First-principles data

When tetragonal Ag1 S2 Y1 in #113 is calculated with WC (remark: doubtful: it includes the strain energy of another functional's geometry), the E_f is -1.38 eV atom⁻¹.